At the DFT-r2SCAN level, LiTlSe₂ in P-3m1 shows a mean atomic volume of 22.9 Å³ per atom.